Within vdW-DF-cx, an Ag-on-Zn substitution (AgZn) (6-fold site) in Ca3PtZn8 (R-3m) (sublattice concentration 1/32) is found to have a density of states within about 0.4 eV of the Fermi level of 0.425 states/eV per atom.
MoSi3C4 (Pmm2) was studied in GFN1-xTB (tight binding), where its density of states within about 0.4 eV of the Fermi level equals 0.360 states/eV per atom.
Within r2SCAN+SOC, a neutral H interstitial defect (H_i) in Zr3TiN4 (Cmmm) (supercell of 32 atoms) is found to have a density of states within about 0.4 eV of the Fermi level of 0.350 states/eV per atom.
La4Sn3 (I-43d) was studied in DFT (PBEsol), where its density of states within about 0.4 eV of the Fermi level equals 0.705 states/eV per atom, its shear modulus (Hill average) equals 27.94 GPa, its Young's modulus (Hill average) equals 70.75 GPa, its elastic constant C11 equals 100.9 GPa, its elastic constant C12 equals 25.18 GPa and its elastic constant C44 equals 22.77 GPa.
Sc2IrPt (Cmmm) was studied in HISS, where its density of states within about 0.4 eV of the Fermi level equals 0.334 states/eV per atom.
Ga substituting for Ir in B2 IrAl (Pm-3m) (1 in 16) was studied in HSE12, where its density of states within about 0.4 eV of the Fermi level equals 0.172 states/eV per atom.
Within r2SCAN meta-GGA, CaYPd6 (P4/mmm) is found to have a density of states within about 0.4 eV of the Fermi level of 0.659 states/eV per atom.
Within HSE06 hybrid DFT, a Si-on-Al substitution (SiAl) in Pt3Al (Pm-3m) (sublattice concentration 1/8) is found to have a density of states within about 0.4 eV of the Fermi level of 0.465 states/eV per atom.
Within N12, a Ti-on-Nb substitution (TiNb) in NbPd3Zn2 (P4/mmm) (sublattice concentration 1/4) is found to have a density of states within about 0.4 eV of the Fermi level of 0.448 states/eV per atom.
Within DFT (PBEsol), an Ir-on-Rh substitution (IrRh) (12-fold site) in Rh3CuGa4 (C2/m) (sublattice concentration 1/12) is found to have a density of states within about 0.4 eV of the Fermi level of 0.315 states/eV per atom.
A neutral Cu self-interstitial (Cu_i) in ScCu6O8 (Fm-3m) (supercell of 60 atoms) was studied in r2SCAN meta-GGA, where its density of states within about 0.4 eV of the Fermi level equals 0.427 states/eV per atom.
Within DFT (PBEsol), a Ta-on-Nb substitution (TaNb) in Nb3Mo4 (R-3) (x_Ta = 16.7%) is found to have a density of states within about 0.4 eV of the Fermi level of 0.605 states/eV per atom.
Within r2SCAN meta-GGA, a La-on-U substitution (La_U) in UV2 (Fd-3m) (sublattice concentration 1/8) is found to have a density of states within about 0.4 eV of the Fermi level of 1.643 states/eV per atom.
Zn substituting for Fe (site 2 of 5) in Fe5Co (P-3m1) (10% Zn) was studied in PBEsol+SOC (remark: doubtful: the cells may be in different spin or electronic states, so their differences needn't come from the stated change), where its density of states within about 0.4 eV of the Fermi level equals 1.379 states/eV per atom.
Sc4SbTeSe2 (P2/m) was studied in LAK, where its density of states within about 0.4 eV of the Fermi level equals 0.520 states/eV per atom.
Within HISS, neutral antisite Si on the Cu sublattice (SiCu) in ZrNbCu2Si4 (P4mm) (supercell of 32 atoms) is found to have a density of states within about 0.4 eV of the Fermi level of 0.195 states/eV per atom.
Within HISS, a neutral Ta vacancy in Ta2NbIr (P42/mmc) (32-atom cell) is found to have a density of states within about 0.4 eV of the Fermi level of 0.435 states/eV per atom.
Ba3TaSn2O9 (P2/m) was studied in optB88-vdW (remark: doubtful: the average over energy may be far from the value at the Fermi level itself, and can even change the other way), where its density of states within about 0.4 eV of the Fermi level equals 0.112 states/eV per atom.
Within MS0, YPt2B2C (yttrium platinum borocarbide) (I4/mmm) is found to have a density of states within about 0.4 eV of the Fermi level of 0.289 states/eV per atom.
Within r2SCAN+SOC, a neutral vacancy on the La sublattice (VLa) in La2Zn7Ga (P-4m2) (supercell of 30 atoms) is found to have a density of states within about 0.4 eV of the Fermi level of 0.496 states/eV per atom.
Within WC, a Cd-on-Zr substitution (CdZr) in cubic zirconium carbide (x_Cd = 25%) is found to have a density of states within about 0.4 eV of the Fermi level of 0.340 states/eV per atom.
Mn substituting for Cr in PdCr2Te4 (I41/amd) (1 in 8) was studied in DFT (PBEsol), where its density of states within about 0.4 eV of the Fermi level equals 0.488 states/eV per atom, its spin polarisation near the Fermi level equals 16.99 %, its net spin moment of the cell equals 21.34 μB and its largest spin moment on one atom equals 3.125 μB.
A Li-on-Ag substitution (LiAg) in Ca2AgAl7 (P4mm) (sublattice concentration 1/4) was studied in r2SCAN+SOC, where its density of states within about 0.4 eV of the Fermi level equals 0.232 states/eV per atom.
Within BEEF-vdW, Cu substituting for Pt in PtGaGe (F-43m) (1 in 8) is found to have a density of states within about 0.4 eV of the Fermi level of 0.335 states/eV per atom.